Computed values

Y2Pt9In (space group P4/mmm) by r2SCAN => states at the Fermi level per eV per atom of its element (Y 4d) 0.23, states at the Fermi level per eV per atom of its element (Pt 5d) 0.79, states at the Fermi level per eV per atom of its element (In 5s) 0.098, states at the Fermi level per eV per atom of its element (In 5p) 0.15